Computed values

Co$_2$Ni in I4$_1$/amd by PBEsol+SOC => density of states N(E) averaged over approximately E$_F$ ± 0.4 eV 1.092 states/eV per atom, largest single-site spin moment (m$_{max}$) 1.637 μB, maximum absolute site-resolved orbital moment m$_{orb}$ 0.068 μB
Y$_2$Pd$_4$CuGa$_3$ in P$\bar{4}$m2, neutral copper-on-gallium antisite (Cu$_\text{Ga}$) (5-fold site), 40-atom cell by r²SCAN => density of states N(E) averaged over approximately E$_F$ ± 0.4 eV 0.482 states/eV per atom
NiHg$_4$ in Im$\bar{3}$m, neutral nitrogen at an interstitial site (N$_\text{i}$), 25-atom cell by r2SCAN+SOC => density of states N(E) averaged over approximately E$_F$ ± 0.4 eV 0.325 states/eV per atom
La$_2$TiIr$_3$Si$_4$ in C222, substitutional zinc impurity at the silicon site (Zn$_\text{Si}$) (site 2 of 3), 1 in 12 by r²SCAN => density of states N(E) averaged over approximately E$_F$ ± 0.4 eV 0.625 states/eV per atom
NpOSe in P4/nmm, substitutional chlorine impurity at the selenium site (Cl$_\text{Se}$), 1 in 8 by HSE06 (remark: doubtful) => density of states N(E) averaged over approximately E$_F$ ± 0.4 eV 0.208 states/eV per atom, spin polarisation near the Fermi level 98.63 %
HfMoN$_2$ in P$\bar{6}$m2, substitutional vanadium impurity at the molybdenum site, 25% V by rSCAN => density of states N(E) averaged over approximately E$_F$ ± 0.4 eV 0.417 states/eV per atom
FeCoAs$_4$ in P2/m, substitutional lead impurity at the arsenic site (Pb$_\text{As}$) (next to 1 As, 2 Co and 1 Fe), 1 in 16 by r²SCAN (remark: doubtful: the average over energy may be far from the value at the Fermi level itself, and can even change the other way) => density of states N(E) averaged over approximately E$_F$ ± 0.4 eV 0.262 states/eV per atom
Pd8SnAs2 in P-1 by PBEsol => density of states N(E) averaged over approximately E$_F$ ± 0.4 eV 0.405 states/eV per atom
Pt$_8$Al$_{21}$ in I4$_1$/a, substitutional nickel impurity at the platinum site (Ni$_\text{Pt}$) (10-fold site), 1 in 16 by optB88-vdW => density of states N(E) averaged over approximately E$_F$ ± 0.4 eV 0.212 states/eV per atom
Ti$_6$AuAs$_2$ in P31m by HSE12s+SOC => density of states N(E) averaged over approximately E$_F$ ± 0.4 eV 0.538 states/eV per atom
Ta$_2$Ru in Cmcm, neutral vacant ruthenium site (Va$_\text{Ru}$), 36-atom cell by PBEsol => density of states N(E) averaged over approximately E$_F$ ± 0.4 eV 0.743 states/eV per atom
Sr$_5$Ag$_2$In in Fmmm by PBEsol => density of states N(E) averaged over approximately E$_F$ ± 0.4 eV 0.807 states/eV per atom
Ti2PtPdGa2 in P-6m2 by OFR2 => density of states N(E) averaged over approximately E$_F$ ± 0.4 eV 0.668 states/eV per atom
Sr$_3$Ga$_2$Al$_2$ in C2/m by mBEEF => density of states N(E) averaged over approximately E$_F$ ± 0.4 eV 0.518 states/eV per atom
Au$_3$In$_4$Sb$_2$ in P3m1 by r2SCAN+D4 => density of states N(E) averaged over approximately E$_F$ ± 0.4 eV 0.328 states/eV per atom
γ-Nb$_4$N$_3$, substitutional hafnium impurity at the niobium site (Hf$_\text{Nb}$) (5-fold site), 1 in 20 by PBEsol => density of states N(E) averaged over approximately E$_F$ ± 0.4 eV 0.404 states/eV per atom
IrSn$_2$ in Fm$\bar{3}$m by LDA => density of states N(E) averaged over approximately E$_F$ ± 0.4 eV 0.431 states/eV per atom
Ni3Ti-type TiPt$_3$, substitutional antimony impurity at the platinum site (Sb$_\text{Pt}$) (site 1 of 2), 1 in 24 by HSE06 => density of states N(E) averaged over approximately E$_F$ ± 0.4 eV 0.360 states/eV per atom
HfTiTaPd in P4mm, Zr substituting for Ti, 1 in 8 by r2SCAN+D3(BJ)-ATM => density of states N(E) averaged over approximately E$_F$ ± 0.4 eV 0.852 states/eV per atom
TiAuIn$_2$ in P4/mmm by LDA => density of states N(E) averaged over approximately E$_F$ ± 0.4 eV 0.567 states/eV per atom
Co$_2$NiAg in I4/mmm, substitutional lead impurity at the silver site (Pb$_\text{Ag}$), 1 in 9 by r²SCAN => density of states N(E) averaged over approximately E$_F$ ± 0.4 eV 0.873 states/eV per atom, spin polarisation near the Fermi level -67.16 %, largest single-site spin moment (m$_{max}$) 2.048 μB
Y3PdNiCuAl3 in P3, neutral Ni-on-Al antisite, 27-atom cell by r²SCAN => density of states N(E) averaged over approximately E$_F$ ± 0.4 eV 0.669 states/eV per atom
BaSbAs in P3m1, Ni substituting for As, 1 in 9 by MVS => density of states N(E) averaged over approximately E$_F$ ± 0.4 eV 0.385 states/eV per atom
CaYPd$_4$In$_2$ in P$\bar{6}$m2 by HSE06 => density of states N(E) averaged over approximately E$_F$ ± 0.4 eV 0.417 states/eV per atom
Ba$_4$In$_2$O in I4$_1$/amd by HSE06 => density of states N(E) averaged over approximately E$_F$ ± 0.4 eV 0.176 states/eV per atom
Ta$_2$MoN$_3$ in P$\bar{6}$m2 by HSE06 => density of states N(E) averaged over approximately E$_F$ ± 0.4 eV 0.271 states/eV per atom
Ca3Pt2Ga9 in C2/m by rev-vdW-DF2 => density of states N(E) averaged over approximately E$_F$ ± 0.4 eV 0.327 states/eV per atom
ZrPdAl5 in P4/mmm by PBEsol => density of states N(E) averaged over approximately E$_F$ ± 0.4 eV 0.393 states/eV per atom
Ni$_8$Au in I4/mmm, substitutional palladium impurity at the nickel site (Pd$_\text{Ni}$) (next to 2 Au and 10 Ni), 12.5% Pd by r²SCAN => density of states N(E) averaged over approximately E$_F$ ± 0.4 eV 1.114 states/eV per atom, spin polarisation near the Fermi level -74.06 %, net magnetic moment of the simulation cell (spin only) 5.689 μB, largest single-site spin moment (m$_{max}$) 0.854 μB
Nb$_2$Mo$_2$WAl in Cm by HSE12s => density of states N(E) averaged over approximately E$_F$ ± 0.4 eV 0.607 states/eV per atom, alloy formation enthalpy from the C2/m parent compounds Mo$_4$WAl and Nb$_4$WAl -6.090 meV per atom
Y$_3$Pd$_2$Cd$_4$ in C2/m by r²SCAN => density of states N(E) averaged over approximately E$_F$ ± 0.4 eV 0.451 states/eV per atom
ScTiIr in P31m, neutral vacant iridium site (Va$_\text{Ir}$) (9-fold site), 27-atom cell by MVS => density of states N(E) averaged over approximately E$_F$ ± 0.4 eV 0.925 states/eV per atom